With PBEsol + transition-state theory with r2SCAN vibrations, we obtain for CuAl intermetallic in C2/m (0.2 at.% excess Al, cell with β = 125°) (remark: the same calculation in r2SCAN missed its lab check on diffusion in compounds; leaves out a mechanism that could be faster; a lower path may exist) a Arrhenius activation energy at 300 °C of the net-transport (not tracer) diffusivity of Cu (along b) of 1.42 eV, a log10 of the net-transport (not tracer) diffusivity of Cu in cm²/s at 100 °C (along b) of -22.4, a log10 of the net-transport (not tracer) diffusivity of Cu in cm²/s at 300 °C (along b) of -15.6 and a log10 of the net-transport (not tracer) diffusivity of Cu in cm²/s at 400 °C (along b) of -13.8.

Calculations on CuAl2 intermetallic in I4/mcm (0.2 at.% excess Al) with PBEsol + transition-state theory with r2SCAN vibrations (remark: the same calculation in r2SCAN missed its lab check on diffusion in compounds; a lower path may exist) yield a Arrhenius activation energy at 300 °C of the net-transport (not tracer) diffusivity of Cu (along c) of 1.20 eV, a log10 of the net-transport (not tracer) diffusivity of Cu in cm²/s at 100 °C (along c) of -18.7, a log10 of the net-transport (not tracer) diffusivity of Cu in cm²/s at 300 °C (along c) of -13.0 and a log10 of the net-transport (not tracer) diffusivity of Cu in cm²/s at 400 °C (along c) of -11.4.